Computed values

Cs2CeSnS4 (space group P2/m) / r2SCAN+rVV10 / hole mass (at 4° from a) 0.51 m_e / hole mass (along b) 2.1 m_e / hole mass (at 4° from the normal to the ab plane) 4.0 m_e
Na₄Cr₂O₈·3H₂O (space group Fdd2) / r2SCAN / hole mass (along a) 9.6 m_e / hole mass (along c) 17 m_e
Sr₂SnTe₄ (space group Ama2) / r2SCAN+rVV10 / hole mass (along b) 0.85 m_e / hole mass (along a) 0.90 m_e / hole mass (along c) 2.6 m_e
Ac₂NbVO₆ (space group R3̄) / r2SCAN+U / hole mass (in the ab plane) 8.0 m_e / hole mass (along c) 1.2 m_e
VWO₄ (space group Pna2₁) / r2SCAN+U / hole mass (along c) 0.81 m_e / hole mass (along b) 2.3 m_e / hole mass (along a) 3.3 m_e
lutetium metaphosphate (space group Cc) / r2SCAN / hole mass (along [10−1]) 2.9 m_e / hole mass (at 22° from the normal to the ab plane) 14 m_e / hole mass (along b) 23 m_e
Cs₂PtI₂Cl₄ (space group I4/mmm) / r2SCAN+rVV10 / hole mass (in the ab plane) 9.9 m_e / hole mass (along c) 0.033 m_e
GeNTe (space group C2/m) / r2SCAN+rVV10 / hole mass (along b) 0.045 m_e / hole mass (along a) 0.046 m_e / hole mass (normal to the ab plane) 7.2 m_e
calcium magnesium orthosilicate (space group Pnma) / r2SCAN / hole mass (along a) 1.6 m_e / hole mass (along b) 3.7 m_e / hole mass (along c) 9.6 m_e
NaVCl2F4 (space group C2/m) / r2SCAN / hole mass (along b) 4.2 m_e / hole mass (at 6° from c) 4.2 m_e / hole mass (at 6° from the normal to the bc plane) 14 m_e
Cu₂BeSiS₄ (space group I4̄2m) / r2SCAN / hole mass (in the ab plane) 0.99 m_e / hole mass (along c) 0.76 m_e
Na₂AgAcCl₆ (space group R3) / r2SCAN+rVV10 / hole mass (in the ab plane) 9.7 m_e / hole mass (along c) 4.7 m_e